First-principles data

ordered Zr$_{0.5}$Ti$_{0.5}$Si (Pmn2$_1$, no. 31), neutral $\mathrm{Zr_{i}}$ center, 32-atom cell, chemical potentials of the pure elements; PBE; formation energy: 4.6 eV
ordered KBr$_{0.75}$Cl$_{0.25}$ (Im$\bar{3}$m, no. 229), neutral $\mathrm{V_{Br}}$ center, 32-atom cell, chemical potentials of the pure elements; PET-OMat-S+D3(BJ) (machine-learned potential); formation energy: 4.0 eV
Cd3Zn5S4Se4 (P1), neutral Cd vacancy (site 3 of 3), 32-atom cell, from the pure elements; PBEsol (remark: doubtful); formation energy: 3.2 eV
scheelite-type calcium selenate, neutral $\mathrm{V_{Ca}}$ center, 24-atom cell, chemical potentials of the pure elements; PBEsol; formation energy: 11.1 eV
AlB2-type titanium diboride, neutral $\mathrm{V_{B}}$ center, 24-atom cell, Ti-rich growth conditions; PBE; formation energy: 2.0 eV
PtSrSb (P$\bar{6}$m2, no. 187), neutral $\mathrm{Sb_{Pt}}$ center, +0.75% biaxial strain in the (0001) plane of the ordered structure, 24-atom supercell, referenced to the pure elements; r2SCAN; formation energy: 1.5 eV
ordered NiSi$_{0.25}$Ge$_{0.75}$ (Pm, no. 6), neutral $\mathrm{V_{Si}}$ center, 32-atom cell, chemical potentials of the pure elements; PET-OMat-S (machine-learned potential); formation energy: 1.9 eV
ordered MoS$_{0.25}$Te$_{1.75}$ (P3m1, no. 156), neutral $\mathrm{Cu_{i}}$ center, 36-atom cell, chemical potentials of the pure elements; rev-vdW-DF2; formation energy: 0.8 eV
PbSi$_3$C$_3$Sn, neutral $\mathrm{Si_{C}}$ center (site 2 of 3) in a sheet, 32-atom cell, chemical potentials of the pure elements; MACE-MPA-0 (machine-learned potential); formation energy: 2.0 eV
InZnScO$_4$ (R3m, no. 160), neutral $\mathrm{Sc_{In}}$ center, 28-atom cell, chemical potentials of the pure elements; MACE-MPA-0 (machine-learned potential); formation energy: -4.5 eV
SnZrBa$_2$O$_6$ (P4/mmm, no. 123), neutral $\mathrm{V_{Ba}}$ center, 30-atom cell, chemical potentials of the pure elements; r2SCAN; formation energy: 9.9 eV
GeSb2Te4 (R3m), neutral Sb-on-Ge antisite, 28-atom cell, from the pure elements; MACE-MPA-0 (machine-learned potential) (remark: doubtful: it includes the strain energy of another functional's geometry); formation energy: 0.1 eV
ZnMgSi$_2$N$_4$ (Pc, no. 7), neutral $\mathrm{V_{Si}}$ center (site 2 of 2), 32-atom cell, chemical potentials of the pure elements; SevenNet-l3i5 (machine-learned potential); formation energy: 11.3 eV
GaAlN2 (Pm), neutral Ga vacancy (site 4 of 4), 32-atom cell, from the pure elements; PBEsol; formation energy: 7.6 eV
In$_2$Li$_2$SeS$_3$ (C2, no. 5), neutral $\mathrm{V_{Se}}$ center, 48-atom cell, chemical potentials of the pure elements; rev-vdW-DF2 (remark: doubtful: it includes the strain energy of another functional's geometry); formation energy: 1.9 eV
ZrNbCN (P4/mmm, no. 123), neutral $\mathrm{C_{i}}$ center, 32-atom cell, chemical potentials of the pure elements; MACE-MPA-0 (machine-learned potential); formation energy: 4.3 eV
Cu$_7$AgO$_4$ (P2/m, no. 10), neutral $\mathrm{V_{Cu}}$ center (site 2 of 4), 24-atom cell, chemical potentials of the pure elements; LDA (remark: doubtful: it includes the strain energy of another functional's geometry); formation energy: 0.9 eV
NbRuSr$_2$O$_6$ (I4/m, no. 87), neutral $\mathrm{Nb_{Sr}}$ center, 30-atom cell, chemical potentials of the pure elements; PBE (remark: doubtful: it includes the strain energy of another functional's geometry); formation energy: 3.6 eV
AlCu$_2$ScO$_4$ (C2/m, no. 12), neutral $\mathrm{Al_{Sc}}$ center, 32-atom cell, chemical potentials of the pure elements; PBEsol; formation energy: 1.1 eV
SnGe$_3$Se$_3$Te (Pm, no. 6), neutral $\mathrm{V_{Te}}$ center, 32-atom cell, chemical potentials of the pure elements; LDA; formation energy: 1.9 eV
AlIn$_3$N$_3$P (Pm, no. 6), neutral $\mathrm{P_{In}}$ center (site 2 of 3), 32-atom cell, chemical potentials of the pure elements; PET-OMAD-S (machine-learned potential); formation energy: -1.2 eV
ordered Ge$_{0.5}$Si$_{2.5}$N$_4$ (I$\bar{4}$, no. 82), neutral $\mathrm{V_{N}}$ center (next to 3 Si), 28-atom cell, chemical potentials of the pure elements; PBE (remark: doubtful); formation energy: 5.0 eV
AlSc$_2$N$_3$ (I4/mmm, no. 139), neutral $\mathrm{V_{N}}$ center (next to 4 Al and 2 Sc), 30-atom cell, chemical potentials of the pure elements; PBE; formation energy: 2.6 eV
WGeSi (I4mm, no. 107), neutral $\mathrm{V_{Ge}}$ center, 27-atom cell, chemical potentials of the pure elements; vdW-DF2 (remark: doubtful: it includes the strain energy of another functional's geometry); formation energy: 0.0 eV
hexagonal-diamond germanium, neutral $\mathrm{Cu_{i}}$ center, 48-atom cell, chemical potentials of the pure elements; PBEsol; formation energy: 1.6 eV
Zr$_2$CN (P4/mmm, no. 123), neutral $\mathrm{C_{i}}$ center, 32-atom cell, chemical potentials of the pure elements; PBE (remark: doubtful: it includes the strain energy of another functional's geometry); formation energy: 4.4 eV
Ga$_4$YTb (P6/mmm, no. 191), neutral $\mathrm{Y_{Tb}}$ center, 24-atom cell, chemical potentials of the pure elements; MACE-MPA-0 (machine-learned potential); formation energy: 0.0 eV
magnesium metasilicate (C2/m, no. 12), neutral $\mathrm{F_{i}}$ center, 30-atom cell, chemical potentials of the pure elements; PBE (remark: doubtful: it includes the strain energy of another functional's geometry); formation energy: 1.5 eV
AlBN$_2$ (P3m1, no. 156), neutral $\mathrm{B_{Al}}$ center, 36-atom cell, chemical potentials of the pure elements; AM05; formation energy: -0.4 eV
HfSi$_7$C$_8$ (Pm, no. 6), neutral $\mathrm{V_{C}}$ center (site 7 of 8), 32-atom cell, chemical potentials of the pure elements; PBEsol; formation energy: 1.7 eV
ordered Mg$_{0.5}$Zn$_{0.5}$O (P3m1, no. 156), neutral $\mathrm{Li_{i}}$ center, 36-atom supercell at +1.5% equibiaxial strain parallel to (0001), pure elements as reservoirs; LDA; formation energy: 0.4 eV
Al$_2$GaInO$_6$ (R3, no. 146), neutral $\mathrm{Al_{In}}$ center, 40-atom cell, chemical potentials of the pure elements; PET-OMat-S+D3(BJ) (machine-learned potential); formation energy: -3.4 eV